{"compound": "CaZn5", "space_group": "P6/mmm, no. 191", "method": "r2SCAN", "Tc with μ* = 0.10 [K]": 0.92, "Tc with μ* = 0.16 [K]": 0.18}
{"compound": "F6GaPd", "space_group": "P-1, no. 2", "method": "r2SCAN", "nearest-neighbour Ga–F distance [Å]": 1.83, "nearest-neighbour Pd–F distance [Å]": 1.96}
{"compound": "PtSn3S8", "space_group": "R-3m", "system": "at 600 K", "method": "r²SCAN+rVV10", "upper cut-off frequency enclosing 50% of the integrated spectral thermal conductivity κ(ω) [1/cm]": 54, "upper cut-off frequency enclosing 90% of the integrated spectral thermal conductivity κ(ω) [1/cm]": 119}
{"compound": "(NH4)2SrFe(CN)6", "space_group": "P21/c, no. 14", "method": "r²SCAN and r²SCAN+rVV10", "electronic part of the relative permittivity (εel)": 2.74, "ionic contribution to the dielectric constant": 3.05, "refractive index n": 1.65, "birefringence": 0.013, "sub-bandgap reflectance": 0.061, "electronic polarizability αe [Å³ per formula unit]": 25.8}